{"formula": "Ti₂N", "sg": "P4₂/mnm, No. 136", "case": "K impurity, chemical potentials bounded by the elemental phases or spontaneous vacancy formation, competing compounds not considered", "xc": "optB86b-vdW on r2SCAN geometries", "remark": "the same calculation in r2SCAN missed its lab check; this route is in doubt", "equilibrium activation energy of diffusion by Ti vacancies, from its most stable site (Ti-rich) [eV]": 5.41, "equilibrium activation energy of diffusion by Ti vacancies, from its most stable site (N-rich) [eV]": 3.24}
{"formula": "TiB2", "sg": "P6/mmm", "case": "dissolved In, rich limits set by the pure elements or spontaneous vacancies, ignoring other compounds", "xc": "RPBE on r2SCAN geometries", "remark": "the same calculation in r2SCAN missed its lab check; may not be converged with the cell's size; this route is in doubt", "equilibrium activation energy of diffusion by Ti vacancies, from its most stable site (Ti-rich) [eV]": 10.11, "equilibrium activation energy of diffusion by Ti vacancies, from its most stable site (B-rich) [eV]": 7.00}
{"formula": "RuTi", "sg": "Pm-3m, No. 221", "case": "Au impurity, chemical potentials bounded by the elemental phases or spontaneous vacancy formation, competing compounds not considered", "xc": "PBEsol on r2SCAN geometries", "remark": "the same calculation in r2SCAN missed its lab check; may not be converged with the cell's size; this route is in doubt", "equilibrium activation energy of diffusion by Ti vacancies, from its most stable site (Ru-rich) [eV]": 5.22, "equilibrium activation energy of diffusion by Ti vacancies, from its most stable site (Ti-rich) [eV]": 8.97}